First-principles data

PrNi$_5$ in P6/mmm, +2.4% (0001) biaxial strain
functional: PBEsol+SOC
maximum on-site orbital magnetic moment (absolute value): 1.424 μ_B